gaseous Cu(NEt2), name: (diethylamido)copper; CCSD(T)//ωB97X-D3(BJ) (remark: not checked against measurements); vertical ionization energy: 6.89 eV; adiabatic ionization energy: 6.66 eV; vertical electron affinity: 0.73 eV; adiabatic electron affinity: 0.80 eV; anion vertical detachment energy: 0.92 eV
gaseous Ta(CH2SiMe3)Cl4, name: tetrachloro(trimethylsilylmethyl)tantalum; PBE0-D3(BJ)//ωB97X-D3(BJ) (remark: not checked against measurements); vertical ionization energy: 9.91 eV; vertical electron affinity: 1.88 eV; adiabatic electron affinity: 2.12 eV; anion vertical detachment energy: 2.42 eV
gaseous CoCp(C4H6), name: (butadiene)(cyclopentadienyl)cobalt; r²SCAN-D4//ωB97X-D3(BJ) (remark: not checked against measurements; the double hybrid and the other functionals disagree); vertical ionization energy: 6.79 eV; adiabatic ionization energy: 6.47 eV
gaseous SiCl3(NHtBu), name: (tert-butylamino)trichlorosilane; CCSD(T)//ωB97X-D3(BJ) (remark: not checked against measurements); vertical ionization energy: 9.55 eV; adiabatic ionization energy: 8.96 eV; adiabatic electron affinity: 0.16 eV; anion vertical detachment energy: 2.36 eV
gaseous SiMe3(CH2tBu), name: trimethyl(neopentyl)silane; CCSD(T)//ωB97X-D3(BJ) (remark: not checked against measurements); vertical ionization energy: 9.84 eV; adiabatic ionization energy: 8.82 eV
gaseous Co(CO)(NO)(py), name: carbonyl(nitrosyl)(pyridine)cobalt; PBE0-D3(BJ)//ωB97X-D3(BJ) (remark: not checked against measurements); vertical ionization energy: 6.51 eV; adiabatic ionization energy: 6.32 eV; vertical electron affinity: 0.74 eV; adiabatic electron affinity: 1.07 eV; anion vertical detachment energy: 1.25 eV
gaseous LaCl3(PMe3), name: trichloro(trimethylphosphine)lanthanum; PBE0-D3(BJ)//ωB97X-D3(BJ) (remark: not checked against measurements); vertical ionization energy: 9.37 eV; adiabatic ionization energy: 8.09 eV; vertical electron affinity: 0.27 eV; adiabatic electron affinity: 0.72 eV; anion vertical detachment energy: 1.19 eV
gaseous CoCp(PF3), name: (cyclopentadienyl)(trifluorophosphine)cobalt; PBE0-D3(BJ)//ωB97X-D3(BJ) (remark: not checked against measurements); vertical ionization energy: 7.51 eV; vertical electron affinity: 0.41 eV; adiabatic electron affinity: 1.03 eV; anion vertical detachment energy: 1.83 eV
gaseous YCp2(SiH3), name: bis(cyclopentadienyl)(silyl)yttrium; PBE0-D3(BJ)//ωB97X-D3(BJ) (remark: not checked against measurements); vertical ionization energy: 7.50 eV; adiabatic ionization energy (the cation is rearranged): 6.86 eV; vertical electron affinity: 0.47 eV; adiabatic electron affinity: 0.65 eV; anion vertical detachment energy: 0.69 eV
gaseous Co(CO)2(NO)(thf), name: dicarbonyl(nitrosyl)(tetrahydrofuran)cobalt; ωB97M-V//ωB97X-D3(BJ) (remark: not checked against measurements; spin-contaminated); vertical ionization energy: 7.10 eV; adiabatic ionization energy: 6.39 eV; adiabatic electron affinity (the anion is in loosely held pieces): 1.13 eV; anion vertical detachment energy (the anion is in loosely held pieces): 2.18 eV